According to DFT (r2SCAN), CdCrPuO6 in P-31c has a hole mass (in the ab plane) of 2.4 m_e and a hole mass (along c) of 4.0 m_e.
According to DFT (r2SCAN), orthorhombic Cl₃CuFTl₂ in Cmmm, No. 65 has a hole mass (along a) of 0.60 m_e, a hole mass (along b) of 4.1 m_e and a hole mass (along c) of 4.3 m_e.
At the DFT (r2SCAN) level, PbMgCdO4 in Imma shows a hole mass (along c) of 4.1 m_e, a hole mass (along b) of 4.7 m_e and a hole mass (along a) of 4.8 m_e.
According to DFT (r2SCAN), tetragonal IrO₄Rb₂Tl in I4̄m2, No. 119 has a hole mass (in the ab plane) of 3.3 m_e and a hole mass (along c) of 8.5 m_e.
According to r²SCAN+U, monoclinic Na₃Ni₂O₆Ru in C2/m, No. 12 has a hole mass (along a) of 1.4 m_e and a hole mass (along b) of 1.4 m_e.
According to DFT (r2SCAN), CrVS3 in P21/m has a hole mass (along b) of 2.2 m_e, a hole mass (at 24° from c) of 4.2 m_e and a hole mass (at 24° from the normal to the bc plane) of 12 m_e.
According to DFT (r2SCAN), monoclinic GeIrSe in P2₁, No. 4 has a hole mass (along b) of 0.56 m_e, a hole mass (at 12° from a) of 0.60 m_e and a hole mass (at 12° from the normal to the ab plane) of 0.83 m_e.
At the r²SCAN+U level, RaNiF4 in Cmc21 shows a hole mass (along c) of 8.0 m_e.
According to r²SCAN+U, monoclinic FeGe₂O₇Y in C2/m, No. 12 has a hole mass (along b) of 6.3 m_e, a hole mass (along a) of 14 m_e and a hole mass (normal to the ab plane) of 36 m_e.
At the r²SCAN+U level, monoclinic CoO₅RuSr in C2/c, No. 15 shows a hole mass (along c) of 0.72 m_e and a hole mass (along b) of 40 m_e.
According to r²SCAN+U, trigonal CoGa₂La₃O₉ in P3̄m1, No. 164 has a hole mass (in the ab plane) of 6.6 m_e and a hole mass (along c) of 6.3 m_e.
At the DFT (r2SCAN) level, orthorhombic B₄H₁₆LiSc in Ccc2, No. 37 shows a hole mass (along b) of 2.0 m_e, a hole mass (along a) of 3.6 m_e and a hole mass (along c) of 18 m_e.
At the r²SCAN+rVV10 level, In2Te3 in Cm shows a hole mass (at 7° from c) of 0.24 m_e, a hole mass (along b) of 0.63 m_e and a hole mass (at 7° from the normal to the bc plane) of 2.5 m_e. In the lab, In2Te3 (α, cubic, F-43m) shows a hole mass of 1.1 m_e.
According to r²SCAN+rVV10, monoclinic C₁₁H₁₃NO in P2₁, No. 4 has a hole mass (normal to the bc plane) of 3.2 m_e, a hole mass (along b) of 6.2 m_e and a hole mass (along c) of 36 m_e.
According to r²SCAN+rVV10, K2TaBr2Cl4 in C2/m has a hole mass (at 19° from the normal to the bc plane) of 3.4 m_e, a hole mass (along b) of 7.1 m_e and a hole mass (at 19° from c) of 7.7 m_e.
According to DFT (r2SCAN), Fr3PtO4 in I4/mmm has a hole mass (in the ab plane) of 7.7 m_e and a hole mass (along c) of 4.9 m_e.
According to r²SCAN+U, trigonal Al₂F₉Mo in P3̄m1, No. 164 has a hole mass (in the ab plane) of 8.1 m_e.
According to r²SCAN+rVV10, C10H9NO2Se in P-1 has a hole mass (at 12° from a) of 2.6 m_e, a hole mass (at 11° from [01−1]) of 5.3 m_e and a hole mass (at 21° from [011]) of 23 m_e.
At the r²SCAN+rVV10 level, monoclinic Cl₈InKPu₂ in P2/m, No. 10 shows a hole mass (at 18° from c) of 1.4 m_e, a hole mass (at 18° from the normal to the bc plane) of 6.7 m_e and a hole mass (along b) of 17 m_e.
At the r²SCAN+rVV10 level, tetragonal F₁₂P₂Pb in P4̄m2, No. 115 shows a hole mass (in the ab plane) of 1.6 m_e and a hole mass (along c) of 39 m_e.
According to DFT (r2SCAN), Sm(SO4)(OH) in P21/c has a hole mass (at 2° from [10−1]) of 1.8 m_e, a hole mass (at 24° from [101]) of 3.8 m_e and a hole mass (along b) of 29 m_e.
At the r²SCAN+U+rVV10 level, monoclinic Cl₁₂MgMn₅ in C2/m, No. 12 shows a hole mass (along a) of 2.0 m_e and a hole mass (along b) of 2.0 m_e.
According to r²SCAN+U, CrTiGeO6 in P42nm has a hole mass (in the ab plane) of 1.8 m_e and a hole mass (along c) of 2.4 m_e.
At the r²SCAN+rVV10 level, monoclinic Cs₅Ga₃Se₇ in C2/m, No. 12 shows a hole mass (along a) of 3.4 m_e, a hole mass (along b) of 3.6 m_e and a hole mass (normal to the ab plane) of 26 m_e.
At the DFT (r2SCAN) level, monoclinic ErF₅Sr in C2/c, No. 15 shows a hole mass (at 21° from a) of 2.2 m_e, a hole mass (at 14° from [101]) of 5.4 m_e and a hole mass (along b) of 10 m_e.
According to r²SCAN+rVV10, C6H7N3 in P21/c has a hole mass (along b) of 2.1 m_e, a hole mass (at 8° from the normal to the ab plane) of 4.4 m_e and a hole mass (at 8° from a) of 20 m_e.
At the DFT (r2SCAN) level, orthorhombic BeCd₂O₃ in Cmc2₁, No. 36 shows a hole mass (along c) of 0.78 m_e, a hole mass (along b) of 2.2 m_e and a hole mass (along a) of 7.5 m_e.
According to r²SCAN+rVV10, triclinic Br₂PtSe in P1̄, No. 2 has a hole mass (at 13° from [11−1]) of 0.52 m_e, a hole mass (at 14° from [101]) of 3.3 m_e and a hole mass (at 5° from [1−10]) of 4.4 m_e.
According to r²SCAN+rVV10, Ga4Se3S in P63mc has a hole mass (in the ab plane) of 1.9 m_e and a hole mass (along c) of 0.17 m_e.
According to r²SCAN+rVV10, Cs2CuSb in Cmcm has a hole mass (along a) of 1.3 m_e, a hole mass (along c) of 2.6 m_e and a hole mass (along b) of 7.7 m_e.
At the r²SCAN+rVV10 level, trigonal CaCl₆Zr in P3̄1c, No. 163 shows a hole mass (in the ab plane) of 9.4 m_e and a hole mass (along c) of 4.9 m_e.
At the r²SCAN+rVV10 level, trigonal Cl₂DyGeHo in P3m1, No. 156 shows a hole mass (in the ab plane) of 0.65 m_e and a hole mass (along c) of 16 m_e.